Calculations on W3VS6Se2 (P3m1) with DFT (r2SCAN) yield a net spin moment of 0.08 μB/atom.